Relaxed structures from a DFT study of Y substituting for Hf at the (-111) twin boundary in monoclinic HfO2

They can include metastable forms and reference structures, such as a clean host or a free molecule. Learned potentials proposed many of the starting structures, and made any amorphous part.

A periodic cell (Hf119O240Y, charge -1), relaxed in r2SCAN:
360
Lattice="10.2331 -6.5272 0 9.9524 6.5272 0 3.0351 1.2752 31.4417" pbc="T T T"
O 1.68 0.713 0.016
O 8.408 0.713 0.016
O 15.136 0.713 0.016
O 10.046 -2.726 0.243
O 6.541 3.801 0.243
O 13.27 3.802 0.243
O 6.3 -0.569 0.44
O 13.027 -0.569 0.44
O 9.523 5.958 0.44
Hf 9.979 -4.936 0.5
Hf 6.474 1.592 0.501
Hf 13.202 1.592 0.501
Hf 8.309 -1.375 0.713
Hf 15.037 -1.375 0.712
Hf 11.533 5.152 0.712
Hf 5.097 -2.065 1.11
Hf 11.825 -2.065 1.111
Hf 8.32 4.462 1.11
O 7.019 -2.934 1.209
O 13.747 -2.934 1.208
Hf 3.296 1.551 1.225
Hf 10.024 1.551 1.226
Hf 16.753 1.551 1.224
O 10.243 3.593 1.208
O 3.512 -0.609 1.552
O 10.24 -0.609 1.553
O 16.968 -0.609 1.552
O 11.547 -4.084 1.802
O 8.042 2.444 1.802
O 14.77 2.444 1.802
O 8.764 -4.898 2.12
O 5.26 1.631 2.121
O 11.988 1.63 2.121
O 8.035 -0.921 2.763
O 14.763 -0.921 2.763
O 11.26 5.605 2.762
O 5.258 -1.758 3.147
O 11.986 -1.758 3.148
O 8.481 4.769 3.146
O 3.063 1.342 3.391
O 9.79 1.342 3.391
O 16.519 1.342 3.39
Hf 3.245 -0.844 3.681
Hf 9.972 -0.844 3.682
Hf 16.7 -0.844 3.68
O 9.815 -2.885 3.791
O 6.31 3.643 3.793
O 13.038 3.643 3.791
Hf 11.764 -3.801 3.954
Hf 8.259 2.727 3.956
Hf 14.988 2.727 3.953
Hf 8.521 -4.443 4.124
Hf 5.017 2.084 4.126
Hf 11.743 2.085 4.126
O 10.47 -5.331 4.29
O 6.965 1.197 4.291
O 13.693 1.198 4.291
Hf 6.778 -0.835 4.379
Hf 13.504 -0.834 4.378
Hf 10.001 5.69 4.377
O 7.011 -3.026 4.681
O 13.739 -3.025 4.682
O 10.232 3.502 4.682
O 4.788 0.057 4.879
O 11.515 0.058 4.879
O 18.244 0.056 4.878
O 8.702 -0.736 5.267
O 15.428 -0.732 5.265
O 11.926 5.792 5.266
O 11.558 -3.341 5.935
O 8.052 3.187 5.936
O 14.782 3.19 5.932
O 8.758 -4.17 6.299
O 5.253 2.363 6.304
O 11.978 2.363 6.302
O 6.533 -1.059 6.523
O 13.258 -1.059 6.521
O 9.755 5.469 6.519
Hf 6.77 -3.253 6.833
Hf 13.498 -3.252 6.835
Hf 9.988 3.276 6.84
O 3.075 1.239 6.929
O 9.803 1.238 6.938
O 16.533 1.24 6.935
Hf 18.479 0.347 7.082
Hf 5.025 0.351 7.085
Hf 11.749 0.351 7.088
Hf 1.778 -0.312 7.276
Hf 8.507 -0.317 7.283
Hf 15.231 -0.311 7.276
O 3.728 -1.202 7.399
O 10.459 -1.209 7.396
O 17.18 -1.202 7.394
Hf 10.262 -3.243 7.523
Hf 6.759 3.291 7.53
Hf 13.485 3.289 7.521
O 10.502 -5.432 7.821
O 7.005 1.097 7.824
O 13.724 1.1 7.813
O 8.282 -2.339 8.032
O 15.005 -2.325 8.037
O 11.506 4.2 8.034
O 12.205 -3.159 8.409
O 8.698 3.387 8.408
O 15.429 3.378 8.404
O 4.822 0.785 9.068
O 11.551 0.781 9.077
O 18.284 0.772 9.075
O 8.758 -0.053 9.446
O 2.02 -0.018 9.453
O 15.469 -0.017 9.45
O 10.026 -3.465 9.66
O 6.508 3.068 9.659
O 13.254 3.069 9.656
O 6.57 -1.162 10.042
O 13.285 -1.162 10.028
Hf 6.767 0.878 9.981
Hf 13.476 0.876 9.975
Hf 20.206 0.863 9.979
O 9.792 5.363 10.038
Hf 8.515 -2.049 10.242
Hf 15.232 -2.042 10.24
Hf 11.733 4.484 10.237
Hf 11.994 -2.686 10.404
Hf 8.488 3.823 10.428
Hf 15.225 3.844 10.403
O 17.173 2.918 10.545
O 13.947 -3.602 10.569
O 10.461 2.928 10.565
Hf 3.562 0.88 10.669
Hf 10.276 0.888 10.689
Hf 17.011 0.878 10.671
O 17.175 -1.303 10.943
O 10.467 -1.311 10.956
O 13.69 5.222 10.959
O 8.292 1.789 11.111
O 11.774 -4.737 11.194
O 15.006 1.792 11.191
O 5.487 0.937 11.571
O 12.251 0.983 11.577
O 18.952 0.961 11.585
O 8.269 -1.589 12.234
O 14.966 -1.519 12.216
O 11.485 4.966 12.223
O 12.213 -2.405 12.542
O 15.453 4.112 12.533
O 8.696 4.201 12.527
O 10.106 0.612 12.794
O 16.754 0.65 12.788
O 3.286 0.656 12.794
O 10.009 -3.555 13.149
Hf 10.235 -1.502 13.139
Hf 16.951 -1.516 13.119
O 6.362 3.016 13.112
Hf 13.442 5.013 13.14
Hf 11.927 -4.43 13.232
Hf 15.165 2.088 13.23
O 13.252 2.978 13.156
Y 8.42 2.088 13.353
Hf 5.199 1.416 13.637
Hf 11.959 1.424 13.647
Hf 18.679 1.411 13.656
Hf 10.265 4.958 13.847
Hf 7.026 -1.553 13.86
Hf 13.784 -1.554 13.863
O 7.067 0.511 13.944
O 13.963 0.614 13.928
O 20.678 0.622 13.929
O 13.671 -3.761 14.143
O 16.913 2.734 14.141
O 10.348 2.84 14.12
O 5.035 -0.761 14.378
O 11.866 -0.693 14.364
O 18.57 -0.674 14.368
O 8.953 -1.28 14.701
O 15.686 -1.284 14.708
O 12.171 5.241 14.707
O 12.134 2.211 15.545
O 5.357 2.25 15.517
O 18.824 2.265 15.516
O 8.138 3.238 15.73
O 11.621 -3.243 15.781
O 14.863 3.254 15.791
O 6.999 -1.911 16.056
O 13.733 -1.915 16.068
O 10.219 4.616 16.081
O 3.569 0.387 16.207
O 10.298 0.39 16.169
O 17.036 0.385 16.206
Hf 13.647 -4.067 16.343
Hf 10.187 2.466 16.333
Hf 16.872 2.457 16.341
Hf 5.035 -1.112 16.501
Hf 11.777 -1.106 16.506
Hf 18.505 -1.106 16.502
Hf 8.469 -0.517 16.706
Hf 15.205 -0.525 16.714
Hf 11.692 6.009 16.709
O 6.476 0.342 16.934
O 13.223 0.33 16.948
O 19.933 0.35 16.923
Hf 10.185 -4.11 17.005
Hf 6.687 2.405 16.992
Hf 13.433 2.403 17.022
O 9.909 -1.917 17.308
O 16.649 -1.938 17.298
O 13.132 4.596 17.308
O 8.61 1.522 17.543
O 12.099 -5.006 17.55
O 15.339 1.509 17.565
O 4.65 2.559 17.944
O 18.106 2.563 17.946
O 11.385 2.559 17.952
O 12.111 -1.683 18.492
O 8.609 4.849 18.49
O 15.334 4.839 18.494
O 8.181 -0.828 18.868
O 14.919 -0.839 18.872
O 11.404 5.699 18.868
O 10.378 -3.908 19.17
O 6.876 2.615 19.161
O 13.607 2.615 19.184
Hf 10.153 -1.721 19.435
Hf 16.886 -1.728 19.431
Hf 13.378 4.805 19.435
O 3.632 0.324 19.498
O 10.364 0.325 19.497
O 17.094 0.321 19.505
Hf 11.894 -5.325 19.676
Hf 8.391 1.203 19.67
Hf 15.124 1.196 19.684
Hf 4.901 1.883 19.866
Hf 11.631 1.883 19.877
Hf 18.356 1.885 19.871
O 13.174 -3.78 20.088
Hf 6.657 -1.741 20.087
Hf 13.388 -1.743 20.088
O 9.671 2.748 20.087
O 16.398 2.746 20.094
Hf 9.883 4.786 20.088
O 6.423 0.444 20.412
O 13.154 0.439 20.415
O 19.88 0.444 20.414
O 8.641 -2.624 20.651
O 15.373 -2.63 20.651
O 11.865 3.904 20.652
O 11.449 -1.794 21.008
O 7.945 4.729 21.007
O 14.672 4.737 21.01
O 8.609 0.715 21.668
O 15.338 0.711 21.676
O 11.832 7.241 21.671
O 4.68 1.573 22.048
O 11.408 1.575 22.049
O 18.137 1.575 22.05
O 6.898 -1.527 22.26
O 13.628 -1.529 22.26
O 10.122 5 22.26
O 10.363 -3.825 22.644
Hf 6.662 0.659 22.555
Hf 13.392 0.658 22.56
Hf 20.119 0.66 22.557
O 6.859 2.701 22.646
O 13.587 2.701 22.644
Hf 8.405 -2.933 22.821
Hf 15.135 -2.934 22.82
Hf 11.63 3.595 22.822
Hf 11.659 -2.282 22.986
Hf 8.154 4.245 22.987
Hf 14.883 4.245 22.987
O 9.704 -1.391 23.181
O 16.433 -1.391 23.181
O 12.927 5.136 23.182
Hf 3.169 0.652 23.252
Hf 9.896 0.651 23.251
Hf 16.627 0.651 23.255
O 13.168 -3.688 23.56
O 9.664 2.84 23.56
O 16.392 2.84 23.561
O 5.155 -0.266 23.774
O 11.884 -0.266 23.774
O 18.612 -0.266 23.775
O 7.951 0.598 24.148
O 21.408 0.6 24.15
O 14.68 0.599 24.151
O 15.343 -3.418 24.814
O 11.838 3.109 24.814
O 18.567 3.109 24.814
O 11.426 -2.592 25.173
O 7.922 3.934 25.174
O 14.65 3.935 25.174
O 3.41 0.87 25.406
O 10.138 0.87 25.406
O 16.868 0.87 25.408
Hf 13.405 -3.474 25.721
O 6.892 -1.436 25.735
O 13.621 -1.436 25.736
Hf 9.9 3.053 25.721
Hf 16.629 3.053 25.721
O 10.117 5.091 25.735
Hf 11.659 -0.571 25.937
Hf 18.388 -0.571 25.938
Hf 14.883 5.957 25.937
Hf 8.17 0.111 26.13
Hf 14.898 0.111 26.132
Hf 11.394 6.638 26.13
O 6.2 0.988 26.323
O 12.927 0.988 26.325
O 19.656 0.988 26.324
Hf 9.91 -3.491 26.376
Hf 6.405 3.036 26.376
Hf 13.134 3.036 26.377
O 9.686 -1.303 26.65
O 12.91 5.224 26.65
O 16.415 -1.304 26.65
O 11.884 -4.387 26.954
O 8.38 2.139 26.954
O 15.108 2.14 26.954
O 14.679 -3.533 27.332
O 11.174 2.995 27.332
O 17.903 2.995 27.332
O 11.91 -1.244 27.873
O 18.639 -1.245 27.873
O 15.134 5.283 27.873
O 7.961 -0.209 28.271
O 14.689 -0.209 28.272
O 11.185 6.318 28.271
O 10.153 -3.283 28.51
O 6.648 3.244 28.51
O 13.376 3.244 28.51
Hf 9.874 -1.1 28.81
Hf 16.603 -1.1 28.81
Hf 13.098 5.428 28.81
O 3.353 0.968 28.894
O 10.081 0.968 28.894
O 16.81 0.968 28.894
Hf 8.09 1.83 29.093
Hf 14.818 1.831 29.093
Hf 21.547 1.831 29.092
Hf 4.789 2.421 29.303
Hf 11.517 2.421 29.303
Hf 18.246 2.421 29.303
Hf 13.139 -1.144 29.469
Hf 9.635 5.383 29.469
Hf 16.363 5.383 29.469
O 6.259 0.929 29.621
O 12.988 0.929 29.621
O 19.716 0.929 29.621
O 13.068 -3.301 29.752
O 9.564 3.226 29.752
O 16.292 3.226 29.752
O 8.438 -1.947 30.071
O 15.167 -1.948 30.07
O 11.662 4.581 30.071
O 11.193 -0.941 30.293
O 17.921 -0.941 30.293
O 14.417 5.586 30.293
O 7.6 2.616 31.097
O 14.328 2.616 31.097
O 21.056 2.615 31.096

A periodic cell (Hf119O240Y, charge -1), relaxed in r2SCAN:
360
Lattice="10.2331 -6.5272 0 9.9524 6.5272 0 3.0351 1.2752 31.4417" pbc="T T T"
O 1.597 0.664 0.046
O 8.326 0.665 0.046
O 15.054 0.664 0.046
O 9.962 -2.775 0.274
O 6.458 3.752 0.274
O 13.186 3.752 0.274
Hf 9.896 -4.984 0.527
O 6.217 -0.617 0.471
O 12.945 -0.617 0.471
Hf 6.392 1.543 0.527
Hf 13.119 1.543 0.528
O 9.44 5.909 0.469
Hf 8.227 -1.423 0.739
Hf 14.954 -1.424 0.74
Hf 11.45 5.103 0.738
Hf 5.014 -2.116 1.134
Hf 11.742 -2.115 1.136
Hf 8.237 4.412 1.137
O 6.936 -2.983 1.24
O 13.664 -2.983 1.24
O 10.159 3.545 1.239
Hf 3.213 1.502 1.251
Hf 9.942 1.502 1.253
Hf 16.67 1.502 1.252
O 3.428 -0.658 1.582
O 10.157 -0.658 1.582
O 16.884 -0.659 1.584
O 11.462 -4.132 1.832
O 7.958 2.395 1.834
O 14.687 2.394 1.833
O 8.681 -4.948 2.151
O 5.176 1.581 2.15
O 11.904 1.581 2.152
O 7.952 -0.97 2.793
O 14.679 -0.971 2.795
O 11.174 5.556 2.792
O 5.173 -1.808 3.175
O 11.901 -1.807 3.176
O 8.396 4.72 3.177
O 2.977 1.293 3.419
O 9.706 1.293 3.421
O 16.435 1.293 3.421
Hf 3.16 -0.894 3.706
Hf 9.889 -0.894 3.709
Hf 16.615 -0.894 3.709
O 9.728 -2.934 3.821
O 6.225 3.594 3.825
O 12.953 3.593 3.824
Hf 11.679 -3.85 3.979
Hf 8.175 2.677 3.982
Hf 14.903 2.678 3.981
Hf 8.436 -4.493 4.152
Hf 4.931 2.035 4.15
Hf 11.659 2.034 4.154
O 10.384 -5.38 4.322
O 6.88 1.149 4.323
O 13.607 1.149 4.321
Hf 6.693 -0.885 4.403
Hf 13.419 -0.883 4.407
Hf 9.916 5.641 4.405
O 6.923 -3.076 4.713
O 13.652 -3.075 4.711
O 10.148 3.451 4.714
O 4.702 0.008 4.904
O 11.429 0.008 4.912
O 18.158 0.007 4.912
O 8.616 -0.785 5.296
O 15.343 -0.78 5.298
O 11.838 5.742 5.294
O 11.469 -3.388 5.962
O 7.968 3.138 5.967
O 14.694 3.133 5.966
O 8.669 -4.219 6.332
O 5.165 2.313 6.331
O 11.893 2.311 6.336
O 6.444 -1.109 6.549
O 13.172 -1.107 6.552
O 9.669 5.418 6.551
Hf 6.681 -3.302 6.863
Hf 13.41 -3.302 6.86
Hf 9.905 3.225 6.868
O 2.985 1.189 6.957
O 9.716 1.189 6.969
O 16.446 1.19 6.976
Hf 4.936 0.3 7.106
Hf 11.662 0.301 7.122
Hf 18.392 0.298 7.113
Hf 8.418 -0.364 7.306
Hf 15.145 -0.363 7.307
Hf 11.642 6.164 7.302
O 3.637 -1.254 7.421
O 10.369 -1.256 7.431
O 17.095 -1.254 7.427
Hf 10.175 -3.291 7.549
Hf 6.671 3.239 7.552
Hf 13.399 3.24 7.554
O 6.916 1.048 7.849
O 10.413 -5.482 7.853
O 13.639 1.047 7.856
O 8.192 -2.382 8.061
O 14.919 -2.377 8.064
O 11.417 4.149 8.069
O 12.115 -3.203 8.432
O 8.611 3.33 8.443
O 15.339 3.336 8.437
O 4.733 0.726 9.085
O 11.459 0.73 9.113
O 18.198 0.712 9.112
O 1.925 -0.078 9.48
O 8.66 -0.084 9.482
O 15.386 -0.074 9.492
O 9.937 -3.513 9.691
O 6.426 3.015 9.686
O 13.165 3.013 9.695
Hf 6.675 0.829 10.007
Hf 13.387 0.825 10.009
Hf 20.117 0.809 10.01
O 6.482 -1.212 10.086
O 13.203 -1.209 10.065
O 9.701 5.309 10.095
Hf 8.424 -2.1 10.265
Hf 15.15 -2.099 10.264
Hf 11.647 4.432 10.272
Hf 11.903 -2.731 10.428
Hf 15.137 3.787 10.44
Hf 8.401 3.762 10.452
O 13.851 -3.652 10.573
O 10.368 2.873 10.586
O 17.084 2.86 10.566
Hf 3.469 0.83 10.687
Hf 10.171 0.838 10.721
Hf 16.926 0.824 10.712
O 17.11 -1.362 10.985
O 10.374 -1.345 10.982
O 13.605 5.169 10.989
O 11.686 -4.789 11.216
O 8.188 1.743 11.205
O 14.918 1.736 11.235
O 5.379 0.916 11.56
O 12.135 0.905 11.612
O 18.87 0.911 11.626
O 8.197 -1.689 12.256
O 14.905 -1.634 12.251
O 11.41 4.923 12.256
O 12.11 -2.451 12.547
O 8.617 4.063 12.59
O 15.367 4.07 12.57
O 3.203 0.592 12.822
O 9.928 0.591 12.844
O 16.671 0.587 12.828
O 9.928 -3.608 13.192
Hf 10.147 -1.556 13.162
Hf 16.872 -1.578 13.158
O 6.408 2.918 13.151
O 13.179 2.922 13.164
Hf 13.364 4.961 13.173
Hf 11.839 -4.483 13.251
Hf 15.094 2.045 13.283
Hf 8.365 2.066 13.398
Hf 5.134 1.345 13.639
Hf 11.892 1.363 13.655
Hf 18.591 1.367 13.696
O 7.082 0.493 13.773
Hf 6.966 -1.595 13.877
Hf 13.693 -1.628 13.885
Hf 10.185 4.902 13.883
O 13.906 0.555 13.958
O 20.597 0.561 13.979
O 10.306 2.764 14.015
O 13.566 -3.783 14.114
O 16.871 2.701 14.141
O 5.001 -0.755 14.383
O 18.484 -0.757 14.41
O 11.785 -0.737 14.361
O 15.614 -1.383 14.726
O 8.875 -1.317 14.723
O 12.08 5.148 14.752
O 8.2 2.672 15.37
O 5.171 2.093 15.481
O 12.056 2.169 15.547
O 18.768 2.205 15.559
O 11.55 -3.269 15.805
O 14.779 3.199 15.768
O 6.938 -1.983 16.053
O 13.664 -1.958 16.077
O 16.927 0.399 16.13
O 10.031 4.553 16.081
O 10.252 0.307 16.184
O 3.462 0.294 16.263
Hf 10.122 2.35 16.314
Hf 13.573 -4.13 16.37
Hf 16.797 2.446 16.368
Hf 4.978 -1.16 16.53
Hf 11.716 -1.159 16.538
Hf 18.458 -0.951 16.588
Hf 15.129 -0.555 16.721
Hf 8.396 -0.555 16.751
Hf 11.62 5.936 16.755
O 6.426 0.2 16.947
Hf 10.127 -4.098 17.048
O 13.15 0.289 16.962
O 19.858 0.351 17.047
Y 6.641 2.384 16.969
Hf 13.353 2.357 17.045
O 9.838 -1.963 17.347
O 16.644 -1.867 17.298
O 13.048 4.527 17.337
O 12.013 -5.057 17.568
O 8.627 1.457 17.632
O 15.269 1.478 17.581
O 14.724 -3.965 17.996
O 11.317 2.489 17.967
O 18.028 2.528 17.975
O 12.039 -1.728 18.518
O 8.552 4.792 18.51
O 15.258 4.764 18.514
O 8.112 -0.878 18.903
O 14.849 -0.882 18.878
O 11.333 5.645 18.89
O 10.308 -3.942 19.205
O 13.538 2.563 19.206
O 6.799 2.596 19.278
Hf 10.08 -1.754 19.48
Hf 16.814 -1.782 19.454
O 3.559 0.279 19.52
O 17.033 0.283 19.502
Hf 13.309 4.757 19.465
O 10.301 0.274 19.561
Hf 11.826 -5.366 19.706
Hf 15.057 1.15 19.707
Hf 8.311 1.175 19.697
Hf 11.557 1.837 19.897
Hf 18.286 1.844 19.902
Hf 4.825 1.856 19.89
Hf 6.587 -1.783 20.115
Hf 13.318 -1.787 20.115
O 9.605 2.708 20.136
O 16.327 2.698 20.128
Hf 9.813 4.739 20.119
O 13.086 -3.825 20.152
O 6.34 0.385 20.434
O 13.086 0.39 20.441
O 19.813 0.403 20.438
O 8.567 -2.667 20.686
O 15.281 -2.651 20.685
O 11.799 3.86 20.68
O 11.38 -1.837 21.043
O 18.104 -1.815 21.035
O 14.599 4.689 21.037
O 8.531 0.668 21.702
O 15.269 0.66 21.698
O 11.758 7.183 21.698
O 4.606 1.532 22.074
O 11.339 1.528 22.083
O 18.063 1.527 22.076
O 6.823 -1.575 22.291
O 13.551 -1.571 22.297
O 10.049 4.953 22.291
Hf 6.586 0.616 22.576
Hf 13.316 0.61 22.584
Hf 20.045 0.612 22.584
O 10.289 -3.873 22.673
O 6.783 2.659 22.67
O 13.516 2.654 22.672
Hf 15.057 -2.977 22.848
Hf 11.556 3.547 22.848
Hf 8.33 -2.978 22.85
Hf 11.585 -2.328 23.016
Hf 8.078 4.2 23.01
Hf 14.809 4.199 23.014
O 9.628 -1.438 23.214
O 16.358 -1.437 23.216
O 12.854 5.089 23.213
Hf 3.096 0.606 23.277
Hf 9.818 0.607 23.276
Hf 16.553 0.605 23.281
O 13.092 -3.735 23.59
O 9.587 2.795 23.589
O 16.317 2.792 23.591
O 5.079 -0.31 23.802
O 11.808 -0.312 23.806
O 18.538 -0.311 23.805
O 7.872 0.555 24.178
O 14.605 0.554 24.179
O 21.333 0.553 24.178
O 15.265 -3.465 24.844
O 11.761 3.063 24.843
O 18.49 3.062 24.845
O 11.349 -2.64 25.205
O 7.845 3.888 25.202
O 14.573 3.887 25.203
O 3.333 0.824 25.436
O 10.06 0.825 25.436
O 16.791 0.824 25.438
Hf 13.327 -3.521 25.749
Hf 9.821 3.006 25.747
Hf 16.55 3.006 25.749
O 6.814 -1.484 25.764
O 13.543 -1.483 25.765
O 10.039 5.044 25.766
Hf 11.58 -0.616 25.963
Hf 18.31 -0.618 25.965
Hf 14.805 5.911 25.963
Hf 8.09 0.065 26.154
Hf 14.819 0.064 26.156
Hf 11.315 6.591 26.156
Hf 9.832 -3.537 26.405
O 6.121 0.941 26.355
O 12.85 0.941 26.354
O 19.579 0.941 26.354
Hf 6.327 2.99 26.403
Hf 13.055 2.99 26.404
O 16.336 -1.351 26.68
O 9.607 -1.35 26.679
O 12.831 5.177 26.679
O 11.806 -4.435 26.985
O 8.301 2.093 26.984
O 15.03 2.092 26.985
O 14.599 -3.579 27.363
O 11.095 2.948 27.362
O 17.823 2.949 27.364
O 11.829 -1.291 27.903
O 18.558 -1.291 27.903
O 15.054 5.236 27.902
O 7.88 -0.257 28.3
O 14.609 -0.257 28.301
O 11.105 6.27 28.301
O 10.072 -3.33 28.541
O 6.567 3.197 28.541
O 13.296 3.197 28.54
Hf 9.792 -1.147 28.837
Hf 16.521 -1.147 28.838
Hf 13.017 5.38 28.837
O 3.273 0.921 28.924
O 10.001 0.921 28.924
O 16.73 0.921 28.924
Hf 8.009 1.782 29.118
Hf 14.738 1.782 29.119
Hf 21.467 1.782 29.118
Hf 4.708 2.374 29.33
Hf 11.436 2.374 29.329
Hf 18.165 2.374 29.331
Hf 13.058 -1.191 29.496
Hf 9.554 5.336 29.497
Hf 16.282 5.336 29.496
O 6.178 0.882 29.651
O 12.907 0.882 29.65
O 19.636 0.882 29.65
O 12.987 -3.349 29.783
O 9.482 3.178 29.783
O 16.211 3.178 29.783
O 8.357 -1.99 30.107
O 15.086 -1.992 30.106
O 11.581 4.534 30.104
O 11.111 -0.988 30.322
O 17.84 -0.988 30.323
O 14.335 5.538 30.322
O 7.517 2.568 31.127
O 14.246 2.568 31.128
O 20.974 2.568 31.127
